DFT results

Task: estimate the r²SCAN result for intermetallic CoRhAl₂ (P4/mmm, no. 123).
Answer: average atomic basin volume of cobalt from Bader analysis 17.9 Å^3, average atomic basin volume of rhodium from Bader analysis 21.2 Å^3 and average atomic basin volume of aluminum from Bader analysis 5.1 Å^3

Task: estimate the r2SCAN+rVV10 result for CsSrAcBr6 (P-31c).
Answer: average atomic basin volume of cesium from Bader analysis 40.7 Å^3, average atomic basin volume of strontium from Bader analysis 19.6 Å^3, average atomic basin volume of actinium from Bader analysis 25.8 Å^3 and average atomic basin volume of bromine from Bader analysis 46.8 Å^3

Task: estimate the r²SCAN result for half-Heusler titanium nickel tin.
Answer: average atomic basin volume of titanium from Bader analysis 11.2 Å^3, average atomic basin volume of nickel from Bader analysis 17.1 Å^3 and average atomic basin volume of tin from Bader analysis 23.2 Å^3

Task: estimate the r2SCAN+rVV10 result for SnK₂As₂S₆ (P3̄, no. 147).
Answer: average atomic basin volume of potassium from Bader analysis 21.0 Å^3, average atomic basin volume of tin from Bader analysis 14.8 Å^3, average atomic basin volume of arsenic from Bader analysis 19.9 Å^3 and average atomic basin volume of sulfur from Bader analysis 30.1 Å^3

Q: What does r²SCAN give for intermetallic Ca₂PdPt₃Zn₄ (P4̄m2, no. 115)?
A: The average atomic basin volume of calcium from Bader analysis is 13.7 Å^3, the average atomic basin volume of palladium from Bader analysis is 20.2 Å^3, the average atomic basin volume of platinum from Bader analysis is 26.6 Å^3 and the average atomic basin volume of zinc from Bader analysis is 14.2 Å^3.

Task: estimate the r2SCAN+rVV10 result for CmPoBr (P4/nmm, no. 129).
Answer: mean atomic basin volume of curium from Bader analysis 21.6 Å^3, average atomic basin volume of polonium from Bader analysis 41.1 Å^3 and average atomic basin volume of bromine from Bader analysis 26.5 Å^3

Task: estimate the r²SCAN result for intermetallic LaMgZn₅ (Pnma, no. 62).
Answer: average atomic basin volume of lanthanum from Bader analysis 23.0 Å^3, average atomic basin volume of magnesium from Bader analysis 7.0 Å^3 and average atomic basin volume of zinc from Bader analysis 19.4 Å^3

Q: What does r²SCAN give for Ca2Cu3AgSn4 (P-4m2)?
A: The average atomic basin volume of calcium from Bader analysis is 15.2 Å^3, the average atomic basin volume of copper from Bader analysis is 18.7 Å^3, the average atomic basin volume of silver from Bader analysis is 22.6 Å^3 and the average atomic basin volume of tin from Bader analysis is 27.2 Å^3.